Simulation summary

## cubic PbOsO3 (Fd-3m)
r²SCAN results
volumetric mass density: 10.70 g/cm^3
cohesive energy of the solid: 5.02 eV atom⁻¹
D(EF): 0.47 per eV per atom